{"formula": "In2NP", "sg": "P3m1", "xc": "SevenNet-0 (machine-learned potential)", "formation energy per atom [eV per atom]": 0.11}
{"formula": "Ni7Al2Pb2", "sg": "P-6m2", "xc": "GGA-PBEsol", "calculated density [g/cc]": 9.732, "mean distance to the closest neighbouring atom [Å]": 2.414, "a-axis lattice constant [Å]": 4.177, "c [Å]": 9.928, "⟨dNN⟩ (Pb site, 10-fold coordination) [Å]": 2.656}
{"formula": "HfTiN", "sg": "Cmmm", "xc": "LAK", "density of states N(E) averaged over approximately EF ± 0.2 eV [states/eV per atom]": 0.409}
{"formula": "CoAgCu", "sg": "P3m1", "case": "-3% biaxial strain in the (0001) plane", "xc": "GGA-PBE", "density of states N(E) averaged over approximately EF ± 0.4 eV [states/eV per atom]": 0.758, "largest atomic spin magnetic moment [Bohr magnetons]": 1.632, "energy difference ΔE with respect to the unstrained lattice [meV/atom]": 24.93, "mean in-plane stress σ∥ (positive = tensile) [GPa]": -10.79}
{"formula": "LiInS2", "sg": "P3m1", "xc": "MACE-MPA-0 (machine-learned potential)", "incompressibility [GPa]": 34}
{"formula": "ordered In0.5Ga0.5P", "sg": "P3m1", "xc": "MACE-MPA-0 (machine-learned potential)", "lowest optical-branch frequency at the BZ center (negative for an imaginary mode) [cm^-1]": 68.75}
{"formula": "ordered InP0.2Sb0.8", "sg": "R3m", "case": "-1.5% uniaxial strain along [0001]", "xc": "GGA-PBE", "remark": "doubtful", "density of states N(E) averaged over approximately EF ± 0.2 eV [states/eV per atom]": 0.048}
{"formula": "HfZr2GeO8", "sg": "Pmm2", "xc": "r²SCAN", "remark": "doubtful: it includes the strain energy of another functional's geometry", "formation energy per atom [eV per atom]": -3.08}
{"formula": "ordered W0.5Mo0.5S2", "sg": "P-6m2", "case": "+1.2% biaxial strain in the (0001) plane", "xc": "PBE+D3(BJ)", "effective mass of electrons [m_0]": 0.66}
{"formula": "ordered Al2Se1.5Te1.5", "sg": "P2/m", "case": "-1% biaxial strain in the (001) plane", "xc": "DFT-LDA", "density of states N(E) averaged over approximately EF ± 0.2 eV [states/eV per atom]": 0.178}
{"formula": "chalcopyrite BeSiN2", "sg": "I-42d", "case": "+0.8% uniaxial strain along [001]", "xc": "mBJ", "effective mass of electrons [m_0]": 0.41}
{"formula": "Ti4C3N", "sg": "Pm-3m", "xc": "r²SCAN", "density of states N(E) averaged over approximately EF ± 0.2 eV [states/eV per atom]": 0.203, "modulus of rigidity (Hill average) [GPa]": 208.8, "Young's modulus (Voigt–Reuss–Hill average) [GPa]": 500.4, "c11 [GPa]": 559.8, "c12 [GPa]": 134.3, "c44 [GPa]": 206.3}